## Li3Ni2In3 (I-42d), no spin
r2SCAN results
formation energy from the elements: -0.25 eV per atom

## Zn2Ni3SbO8 (R-3m)
r2SCAN results
maximum magnetic moment on an individual atom: 1.41 μB
magnetic polarization J: 0.00 T
magnitude of the spin polarization at the Fermi level: 0.0 %
lowest energy among non-FM spin configurations, referenced to FM: -8 meV per magnetic atom

## FeB-type zirconium monogermanide
PBE results
total magnetic moment per atom: 0.00 μB/atom

## Fe1 Li4 O6 Sb1 (No. 5)
r2SCAN results
V/N: 9.3 Å³ per atom